formula	symmetry	system	method	remark	result
loss of one Cl atom from adsorbed SiH<sub>3</sub>Cl to the surface, forming SiH<sub>3</sub>* and Cl*, on Si-terminated CoSi<sub>2</sub>(111)	-	-	optB88-vdW//rev-vdW-DF2	not checked against measurements	reaction energy (each species adsorbed separately) -0.62 eV
gaseous n-C5H12⁺	-	doublet, cation of: pentane	ωB97X-D3(BJ)	-	lowest Hirshfeld spin population on one CH2 group 0.18; highest Hirshfeld spin population on one CH2 group 0.34
amorphous InGaZnO4 with 6.9 OH per nm²	-	HfCl4 adsorbed on a full inhibitor layer of butanethiol (bound by BuSH + OH* → C4H9S* + H2O; 5.2 per nm²), less one molecule per cell,, 1.16 nm² cell	rev-vdW-DF2//r²SCAN+rVV10	not checked against measurements; includes a rearrangement of the surface; one patch of a glass that a learned potential made; the slab has a lower form	molecular adsorption energy (negative if bound) -0.65 eV
O interstitial in amorphous Ga<sub>2</sub>O<sub>3</sub>	-	at a site where it rests at charge 0 as a peroxide ion, with O bonded to Ga at 1.93 Å, Ga at 1.95 Å, and O bonded to Ga at 1.93 Å, Fermi level at the conduction band minimum, against ½O2	r2SCAN	a learned potential made the glass; not checked against measurements, and a related check on crystals missed; a single hole may be bound too weakly; one site in one model	formation energy (charge -1) -0.11 eV
freestanding (011)-oriented monoclinic Hf<sub>0.5</sub>Zr<sub>0.5</sub>O<sub>2</sub> (P21/c) thin film with a thickness of 8 cation layers	-	Hf and Zr ordered on alternate planes, bare 1×2 slab	one-shot HSE06 on r²SCAN+rVV10 orbitals and geometries	not checked against measurements	surface energy (mean of both faces) 1.5 J/m2; energy relative to the bulk monoclinic (P21/c) phase 453.5 meV per cation
monoclinic (P21/c) Hf0.5Zr0.5O2 with Sc on 18.8% of the cation sites and compensating vacancies on 4.69% of the O sites	-	stress-free, one quasi-random Hf13Zr13Sc6O61 cell	HSE06 on r²SCAN+rVV10 geometries	not checked against measurements; the polar phase is strongly distorted; a more distorted form of the stress-free polar phase is lower	highest filled level relative to the polar Pca21 phase's (aligned at the anions) -0.07 eV; lowest empty level relative to the polar Pca21 phase's (aligned at the anions) -0.30 eV
monoclinic hafnium oxide	#14	substitutional Se impurity at the O site, ground-state structure at each charge state q	r2SCAN	the supercell may bias an open shell's anisotropy; not checked against measurements	slope of the formation energy with tensile biaxial strain in the (001) plane (charge -1, Fermi level at the valence band top) -370 meV/%; slope of the formation energy with tensile strain under uniaxial stress along [100] (charge -1, Fermi level at the valence band top) -87 meV/%
gas-phase dissociation ZnCl(NEt2) → Zn(NEt2) + Cl	-	-	ωB97M-V//ωB97X-D3(BJ)	not checked against measurements	bond dissociation energy at 0 K 4.69 eV
4H-silicon carbide	-	Si vacancy defect, cubic-like Si lattice site (k), N↑ − N↓ = 3 at charge -1 and 2 at charge -2 (moments in μB), local-minimum but not lowest-energy structure at charge -1	HISS	such values missed their lab check	vertical emission energy if radiative (electron capture at charge -1) 0.51 eV; vertical photoionization energy (electron release from charge -2) 1.35 eV; vertical emission energy if radiative (hole capture at charge -2) 2.33 eV; vertical photoionization energy (hole release from charge -1) 3.17 eV
NH<sub>3</sub>-mediated Si–O bond hydrolysis in SiF<sub>3</sub>–OSiH<sub>3</sub> (SiO<sub>2</sub> cluster model) in water	-	associative alternative to the lowest reaction path identified, at 1 M etchant with 3 more explicit waters	PBE0-D3(BJ)/SMD//B3LYP-D4	this method missed its lab check	Gibbs energy barrier at 25 °C (largest rise from the reactants or any minimum reached first) 57.6 kJ/mol
HF<sub>2</sub>⁻ attack in water that opens the SiF<sub>2</sub>O(SiH<sub>2</sub>O)<sub>2</sub> ring (a cluster mimicking strained SiO<sub>2</sub>) at the Si–O bond of SiF<sub>2</sub>-O	-	associative alternative to the lowest reaction path identified, at 1 M etchant with 3 more explicit waters	r²SCAN-D4/SMD//B3LYP-D4	this method missed its lab check	Gibbs energy barrier at 25 °C (largest rise from the reactants or any minimum reached first) 16.9 kJ/mol
wz-AlN:Ca,Zr with 8.33% Ca and 8.33% Zr as percentages of all cation sites	-	(0001)-oriented film at +3% biaxial strain, single Al<sub>40</sub>Ca<sub>4</sub>Zr<sub>4</sub>N<sub>48</sub> special quasirandom structure	r²SCAN+rVV10	this method missed its lab check	electromechanical coupling kt² 20.6 %
Si(100)-(2×1) with H-Si-Si-H surface dimers (one H per dimer atom)	-	reaction Si2H6 → SiH2(SiH3)* + H* (opening one of the surface's Si-Si bonds), 1.18 nm² supercell	r²SCAN+rVV10	not checked against measurements	reaction energy (from the separated reactants to the adsorbed products) -0.37 eV
amorphous Ga-Zn-O with Ga:Zn = 2:1	-	O vacancy holding one H (charge 0; as H on metal; the missing O was bonded to 2 Ga and 1 Zn; nearest metals Zn at 1.9 Å, Ga at 2.0 Å, Ga at 2.5 Å, Ga at 2.7 Å and Ga at 3.2 Å)	r2SCAN	not checked against measurements; a learned potential made the glass; this form is never the stable one in HSE06	standard deviation of the whole ESR pattern from In, Ga and H hyperfine splittings 130.0 mT; standard deviation of the whole ESR pattern from In, Ga and H hyperfine splittings (without the nucleus that adds most) 3.0 mT; participation ratio of the spin (as a share of a cell of about 170 atoms) 0.027
Ru(0001) clean surface	-	reaction WCl5 → WCl4* + Cl* (dissociative adsorption), 1.01 nm² surface cell	RPBE//r²SCAN+rVV10	not checked against measurements	adsorption energy before reaction (negative if bound) -2.45 eV; reaction energy (from the separated reactants to the product, at the best site found) -3.07 eV
ZnO (P63mc) with Ge on 2.08% of the Zn sites (8.8×10²⁰ cm⁻³)	-	periodic array of neutral dopants, at the undoped r2SCAN lattice, no spin-orbit coupling	TASK on r²SCAN geometries	not checked against measurements	Fermi level above the conduction band edge (undoped host with as many electrons in rigid bands) 1.400 eV; density of states at the Fermi level (undoped host with as many electrons in rigid bands) 2.5e+21 per eV per cm³
β-silicon nitride	-	Si vacancy defect paired with a substitutional C impurity at the Si site, charge 0, spin 1, about C1 symmetry, nucleus: Si with 4 N at 1.72 to 1.74 Å, 1.72 Å from the atom with the most spin	DD-PBE0 on HSE06 geometries	the ground state is unsure	net spin on the atom (in its Voronoi cell) 0.003 electrons
hexagonal pentatitanium trisilicide	#193	Sn diffusion by exchange with a vacancy, substitutional on the Ti site, paired with V_Ti	optB86b-vdW on r²SCAN geometries	not checked against measurements	solute-vacancy binding energy (positive if they attract) 0.32 eV
first transition state in the aqueous cleavage of the Si-Si bond of Si(SiH3)F2-SiH3 (a cluster model of silicon) by OH⁻	-	3 further explicit waters, etchant at 1 mol/L, associative path; at this point: Si-O forms and 2 H transfers	ωB97M-V/SMD//B3LYP-D4	-	Si-Si Wiberg bond order (bond to the leaving group) 0.94; intrinsic atomic orbital charge on the central Si 1.15 e; intrinsic atomic orbital charge on the leaving Si 0.35 e; Si-O Wiberg bond order (forming bond) 0.12
a-C:H network whose H atomic fraction is 36% (represented by C<sub>96</sub>H<sub>54</sub>)	-	one CO2 molecule	rev-vdW-DF2 on r²SCAN+rVV10 geometries	not checked against measurements; the glass is a bond-switching model; for the intact gas, which may also react with the glass	barrier to permeation (highest point of the easiest path through the glass, relative to the free gas, median over 5 cells) 1.96 eV; barrier to diffusion (highest point of the easiest path through the glass, relative to the lowest site, median over 5 cells) 1.96 eV
cubic ruthenium aluminide	#221	Fe on Ru's site at the top of the slip by [001] on (110)	r2SCAN	not checked against measurements; the reference site may not be converged; this method probably overstates the magnetism; the straight path's top, though a path that relaxes sideways is lower	segregation energy (on the site nearest the fault plane, negative if bound) 0.250 eV; segregation energy (on the lowest site near the fault, negative if bound) -0.072 eV
product-side complex on the gas-phase abstraction pathway from MoF<sub>5</sub> + H to MoF<sub>4</sub> + HF	-	spin triplet	ωB97X-D3(BJ)	-	entropy at 298 K and 1 bar relative to the separated reactants -76.3 J/(mol K); total Hirshfeld charge on the first reactant's atoms -0.26 e; net spin population on the first reactant's atoms 2.00
α-quartz silica	-	substitutional P impurity at the Si site paired with a substitutional As impurity at the Si site, q = -1, S = 1/2, approximately C1 symmetry	HSE06	this charge is never the stable one	net spin on all the As atoms 0.69 electrons; net spin on all the O atoms 0.29 electrons; net spin on all the P atoms 0.00 electrons; net spin on all the Si atoms 0.02 electrons
gas-phase reaction Al(NEtMe)3 + H2S → Al(NEtMe)2(SH) + HNEtMe	-	-	PBE0-D3(BJ)	-	magnitude of the transition state's imaginary frequency 185 cm-1; S-H distance in the transition state (breaking bond) 1.427 Å; Al-N distance in the transition state (breaking bond) 1.845 Å; N-H distance in the transition state (forming bond) 1.782 Å; Al-S distance in the transition state (forming bond) 2.639 Å
amorphous Al<sub>2</sub>O<sub>3</sub> surface at a coverage of 7.2 OH per nm²	-	Si atom (bonded to O and 3 C) of intact adsorbed SiMe3(OEt), at a coverage of 0.90/nm²	r²SCAN ΔSCF on r²SCAN+rVV10 geometries	its lab check passed, but had no case like this; one small patch, and a learned potential made the glass; the surface is metastable, as it has a lower form	core-level Si 2p3/2 binding energy (from the vacuum level of the adsorbate-free surface, calibrated to one measured line) 106.75 eV
added Li atom in a-Al<sub>3</sub>O<sub>3</sub>N	-	for q = +1, averaged over cells with only the lowest-energy site of each counted	r2SCAN	this method missed its lab check; a learned potential made the glass	distance from Li to its nearest atom 1.90 Å
Cu<sub>2</sub>O(100) with a bridging OH density of 5.6 nm⁻², as a model of the native oxide on Cu	-	reaction O-H* + TiCl4 → O-TiCl3* + HCl, 1.43 nm² supercell	HSE06-D3(BJ)//r²SCAN+rVV10	not checked against measurements; other bonds change too	reaction energy (from the separated reactants to the adsorbed products) -1.70 eV; reaction energy (from the separated reactants to the separated products) -1.07 eV; desorption energy of the gaseous product 0.63 eV
GaN (0001) surface, 2×2, Ga adatoms, otherwise adsorbate-free	-	reaction SiH4(g) → SiH3* + H* (dissociative adsorption; SiH3 goes to the Ga adatom and H to the Ga rest atom) at an adatom and the nearest rest atom (bare Ga and bare Ga), 1.05 nm² surface cell	RPBE//r²SCAN+rVV10	r2SCAN+rVV10 missed its lab check on barriers; other bonds change too; the product isn't quite the equation's	reverse barrier 0.98 eV
bulk cubic perovskite SrVO3	-	stress-free	r²SCAN+rVV10	not checked against measurements	lattice constant a 3.820 Å
gas-phase dissociative electron attachment e⁻ + SnH3Ph → SnH3⁻ + Ph	-	-	r²SCAN-D4//ωB97X-D3(BJ)	not checked against measurements	thermochemical threshold energy at 0 K 1.16 eV
one Mo atom on free-standing monolayer 1T-PtSe2 with one Pt vacancy	-	-	rev-vdW-DF2 on r²SCAN+rVV10 geometries	the same calculation in r2SCAN+rVV10 missed its lab check; a much deeper state that heals the lattice may be missing; a lower state that displaces an atom of the sheet isn't counted	binding energy (at its deepest site, against the free atom, positive if bound) 6.32 eV; energy relative to an adatom on the pristine sheet (at its deepest site) -4.42 eV
random substitutional Cu<sub>0.75</sub>Ni<sub>0.25</sub> alloy with the fcc structure	-	-	r2SCAN	this method probably overstates the magnetism	lattice constant a 3.544 Å; mean Cu-Cu bond length 2.512 Å; mean Cu-Ni bond length 2.501 Å; mean Ni-Ni bond length 2.480 Å